At the r2SCAN+U level, Br4 I2 Pu1 Rb2 [C2/m] shows a band centre from the valence band top (filled shells, I 5p) of -0.80 eV, an electrons per atom (filled shells, Br 4p) of 5.4 and a band centre from the valence band top (filled shells, Br 4p) of -1.50 eV.
According to r2SCAN+rVV10, Ag2 S2 Se1 Sn1 [Cmc2$_1$] has a band centre from the valence band top (filled shells, Se 4p) of -3.29 eV, an electrons per atom (filled shells, S 3p) of 4.8 and a band centre from the valence band top (filled shells, S 3p) of -3.10 eV.